DFT-HSE06 predicts that NdBi3O4Cl4 [Pmm2] (remark: 4f levels left out) has a theoretical band gap of 3.7 eV.

TASK predicts that NaBa3Ti5Ta3O21 [Cmc21] has a theoretical band gap of 3.2 eV.